DFT results

Cd6S3Se2Te (space group P3m1) | MACE-MPA-0 (machine-learned potential) | energy of formation -0.59 eV/atom
Hg2SnGeAsP3 (space group P1) | PET-MAD-S 1.6 (machine-learned potential) | energy of formation -0.01 eV/atom